K₂H₂SeS (P1, triclinic) was studied in r2SCAN meta-GGA, where its formation energy per atom equals -0.81 eV/atom.
Within SG4, the (1 0 0) Ba₂TaAs₃ surface (Cmcm, orthorhombic) (19.2 Å film) (remark: doubtful) is found to have a N(E) within ~0.2 eV of EF of 0.291 states/eV per atom.
A neutral missing Nb atom (v_Nb) in Nb₂Rh₂InSb (I-42d, tetragonal) (24-atom cell) was studied in DFT (PBEsol), where its calculated energy separation between the highest filled and lowest empty states equals 0.000 eV.
Within PBEsol+DMFT, the (0 0 1) Fe₃Pt₄Ni₂ surface (C2/m, monoclinic) (7.6 Å film) is found to have a calculated bandgap of 0.00 eV.
Within DFT (PBEsol), a neutral missing Pt atom (v_Pt) (site 2 of 3) in FeCo₄Pt₅ (Pmmm, orthorhombic) (40-atom cell) is found to have a N(E) within ~0.4 eV of EF of 1.141 states/eV per atom, an electron spin polarization in an energy window around EF of -53.84 %, a total magnetization of the cell of 48.36 μB and a maximum local spin moment of 2.972 μB.
Substitutional Hf (Hf_Ru) in hcp elemental ruthenium (P6₃/mmc, hexagonal) (1 in 36) was studied in r2SCAN meta-GGA, where its lattice parameter a equals 2.714 Å, its c-axis length equals 4.285 Å, its avg. dopant–NN distance (12 neighbors) equals 2.737 Å and its per-atom volume change ΔV/V0 equals 1.322 %.
the (1 0 0) RbMoPO₅Cl surface (P4/nmm, tetragonal) (6.5 Å film) was studied in r2SCAN meta-GGA, where its ionization potential equals 5.05 eV.
Co₄AlSi₃Ge₄ (I-42m, tetragonal) was studied in PET-OMat-S (machine-learned potential), where its mean atomic volume equals 14.2 Å³ per atom.